Computed values

Ca2NiTe4O10Cl2 (space group P-1), neutral Cl self-interstitial (Cl_{i}), 38-atom cell
functional: M08-HX
remark: doubtful
theoretical widest gap near the Fermi level: 4.397 eV

Y3CBi (space group P4/mbm)
functional: PET-OMAD-S (machine-learned potential)
remark: doubtful
formation energy: -0.66 eV/atom

BaPd2PSb (space group Fmmm), P-site As (As_{P}), 1 in 6
functional: DFT-r2SCAN
lattice constant a: 6.496 Å
lattice constant b: 6.500 Å
lattice constant c: 21.18 Å
mean distance from the doped site to its 4 nearest neighbours: 2.572 Å
change in volume per atom: 0.579 %

ZrAg5 (space group C2/m), (100) slab, 13.1 Å film
functional: SCAN+rVV10
remark: doubtful: it includes the strain energy of another functional's geometry
surface energy: 1.44 J/m2

Cu3Sn, (111) film, about 9 Å thick, with Pt for the outermost Sn
functional: DFT-HSE06
work function: 4.90 eV

Mg2Si2PAs3 (space group C2), P-site S (S_{P}), 1 in 4
functional: DFT (LDA)
remark: doubtful: it includes the strain energy of another functional's geometry
substitution energy: 0.07 eV

NbWSSe3 (space group Pmn2_1), freestanding sheet, 1 layer
functional: DFT (LDA)
density of states within about 0.2 eV of the Fermi level: 0.473 states/eV per atom

CaTi2O4 (space group Cmcm), Cd substituting for Ti, 1 in 12
functional: DFT-r2SCAN
density of states within about 0.4 eV of the Fermi level: 0.392 states/eV per atom

NiTeS (space group P3m1), freestanding sheet, 1 layer
functional: MACE-MPA-0 (machine-learned potential)
remark: doubtful: it includes the strain energy of another functional's geometry
formation energy: -0.20 eV/atom

HfPdNiAl (space group P-3m1), (11-20) slab, 10.4 Å film
functional: DFT-HSE06
work function: 4.31 eV

CdZn7S7Se (space group Pm), neutral S vacancy (site 4 of 7), 32-atom cell
functional: PBEsol+D3(BJ)
theoretical widest gap near the Fermi level: 1.678 eV
theoretical gap between filled and empty levels: 1.678 eV

Pd3Te2 (space group R32), (0001) slab, 10.6 Å film
functional: DFT-r2SCAN
work function: 5.11 eV

InHBr (space group C2/m), (001) slab, 17.9 Å film
functional: HSE03
electron affinity: 2.77 eV

TiSiC2 (space group P3m1), (11-20) slab, 6.5 Å film
functional: DFT-r2SCAN
mean distance to the nearest neighbour: 1.864 Å
distance between the film's outermost nuclei: 5.070 Å
shortest distance between two atoms: 1.786 Å

ferropseudobrookite (iron dititanate), neutral O self-interstitial (O_{i}), 48-atom cell
functional: TASK
net spin moment of the cell: 26 μB
largest spin moment on one atom: 4.042 μB

Be3ZnO4 (space group I-42m), (100) slab, 6.0 Å film
functional: HISS
theoretical band gap: 2.29 eV

La8SiGe5 (space group I-4)
functional: GAM
remark: doubtful: the average over energy may be far from the value at the Fermi level itself, and can even change the other way
density of states within about 0.4 eV of the Fermi level: 0.919 states/eV per atom

PtAu (space group P63/mmc)
functional: vdW-DF3-opt2
density of states within about 0.4 eV of the Fermi level: 0.704 states/eV per atom

SrCaAu2Sn2 (space group P-3m1), (11-20) surface, 9.6 Å film
functional: DFT-PBEsol
density of states within about 0.2 eV of the Fermi level: 0.448 states/eV per atom

Cu7GaAl4 (space group P-1), (001) slab, 6.3 Å film
functional: HISS
work function: 4.60 eV

Au8Al (space group C2/m), (100) surface, 13.2 Å film
functional: DFT-PBEsol
work function: 4.99 eV

RbSrCl3 (space group Pnma)
functional: r2SCAN+SOC
remark: doubtful: it includes the strain energy of another functional's geometry
formation energy: -2.61 eV/atom

Pt2Pd3Zn2 (space group C2/m), (100) slab, 13.1 Å film
functional: r2SCAN+SOC
density of states within about 0.2 eV of the Fermi level: 0.753 states/eV per atom

GeSbSe (space group C2/m), sheet, 2 layers
functional: DFT (LDA)
ionization potential: 4.73 eV